First-principles data

The initial uptake of MoO2Cl2 with no inhibitor on bare Mo(110) versus chlorinated monoclinic HfO2(-111), with 2.3 terminal Cl and 6.9 bridging Cl per nm² (precursor at 10 Pa) was studied in transition-state theory on r2SCAN+rVV10 (no better than guessing on published processes) (remark: this method missed its lab check on sticking probabilities; first steps on ideal surfaces, not a film's selectivity; the limits are for a further step that takes 1 s or no time; this approach missed its lab check on selectivity; uptake on Mo(110) may be too high), where its lower limit of log10 of the uptake rate on Mo(110) over that on chlorinated HfO2 (250 °C) equals 7.5, its lower limit of log10 of the uptake rate on Mo(110) over that on chlorinated HfO2 (400 °C) equals 6.9, its lower limit of log10 of the uptake rate on Mo(110) over that on chlorinated HfO2 (550 °C) equals 6.5, its upper limit of log10 of the uptake rate on Mo(110) over that on chlorinated HfO2 (250 °C) equals 14.1, its upper limit of log10 of the uptake rate on Mo(110) over that on chlorinated HfO2 (400 °C) equals 14.8 and its upper limit of log10 of the uptake rate on Mo(110) over that on chlorinated HfO2 (550 °C) equals 15.2.